Computed values

Compound, Symmetry, Theory, Remark, Result
Ba2CuCoN2, P2_1/m, DFT-r2SCAN, -, "highest magnetic moment on any atom 1.46 Bohr magnetons; magnetization 0.00 T; lowest energy among non-FM spin configurations, referenced to FM -6 meV per magnetic atom"
La3Cr2N6, I4/mmm, DFT-PBEsol, -, "highest magnetic moment on any atom 0.56 Bohr magnetons; magnetization 0.00 T; magnitude of the spin polarisation of the Fermi-level density of states 0.00 %; lowest energy among non-FM spin configurations, referenced to FM -20 meV per magnetic atom"
V2Pd2Pt, Immm, DFT-r2SCAN, -, "highest magnetic moment on any atom 1.52 Bohr magnetons; magnetization 0.00 T; magnitude of the spin polarisation of the Fermi-level density of states 0.00 %; lowest energy among non-FM spin configurations, referenced to FM -114 meV per magnetic atom"
Nb4Cr3Cu3, P-3m1, DFT-r2SCAN, -, highest magnetic moment on any atom 2.83 Bohr magnetons; magnetization 0.00 T; magnitude of the spin polarisation of the Fermi-level density of states 0.00 %
VSbO4Se, P21, r²SCAN+U+rVV10, the magnetic order is undecided, "highest magnetic moment on any atom 1.53 Bohr magnetons; magnetization 0.00 T; lowest energy among non-FM spin configurations, referenced to FM -4 meV per magnetic atom"
CrGa4Ge, C2/m, DFT-r2SCAN, -, "highest magnetic moment on any atom 2.30 Bohr magnetons; magnetization 0.00 T; magnitude of the spin polarisation of the Fermi-level density of states 0.00 %; lowest energy among non-FM spin configurations, referenced to FM -12 meV per magnetic atom"
ThC, C2/m, DFT-r2SCAN, the magnetic order is undecided, highest magnetic moment on any atom 0.08 Bohr magnetons; magnetization 0.09 T; magnitude of the spin polarisation of the Fermi-level density of states 30 %
CoRu2S6, Pbca, r²SCAN+rVV10, the magnetic order is undecided, "highest magnetic moment on any atom 1.13 Bohr magnetons; magnetization 0.09 T; magnitude of the spin polarisation of the Fermi-level density of states 98 %; lowest energy among non-FM spin configurations, referenced to FM 10 meV per magnetic atom"
Tm2CuO4, I4/mmm, r²SCAN+U, 4f moments left out, "highest magnetic moment on any atom 0.57 Bohr magnetons; magnetization 0.00 T; lowest energy among non-FM spin configurations, referenced to FM -175 meV per magnetic atom"
CaMnTiN3, Imm2, DFT-r2SCAN, -, "highest magnetic moment on any atom 2.90 Bohr magnetons; magnetization 0.00 T; lowest energy among non-FM spin configurations, referenced to FM -147 meV per magnetic atom"
Y6CrTe2, P-62m, DFT-r2SCAN, -, "highest magnetic moment on any atom 3.53 Bohr magnetons; magnetization 0.00 T; magnitude of the spin polarisation of the Fermi-level density of states 0.00 %; lowest energy among non-FM spin configurations, referenced to FM -19 meV per magnetic atom"
MnRuO3(SO4), P-1, r²SCAN+U+rVV10, the magnetic order is undecided, "highest magnetic moment on any atom 3.30 Bohr magnetons; magnetization 0.33 T; magnitude of the spin polarisation of the Fermi-level density of states 88 %; lowest energy among non-FM spin configurations, referenced to FM -12 meV per magnetic atom"
CoBe2, P6/mmm, DFT-r2SCAN, -, "highest magnetic moment on any atom 1.18 Bohr magnetons; magnetization 0.00 T; magnitude of the spin polarisation of the Fermi-level density of states 0.00 %; lowest energy among non-FM spin configurations, referenced to FM -36 meV per magnetic atom"
Ga2RuO6, P2_1/c, DFT-r2SCAN, -, "highest magnetic moment on any atom 0.50 Bohr magnetons; magnetization 0.00 T; lowest energy among non-FM spin configurations, referenced to FM -37 meV per magnetic atom"
BiRu2O5, Pnn2, r²SCAN+rVV10, -, "highest magnetic moment on any atom 0.78 Bohr magnetons; magnetization 0.00 T; lowest energy among non-FM spin configurations, referenced to FM -32 meV per magnetic atom"
LaMn4Sb12, Im-3, DFT-r2SCAN, -, "highest magnetic moment on any atom 3.50 Bohr magnetons; magnetization 0.00 T; magnitude of the spin polarisation of the Fermi-level density of states 0.00 %; lowest energy among non-FM spin configurations, referenced to FM -35 meV per magnetic atom"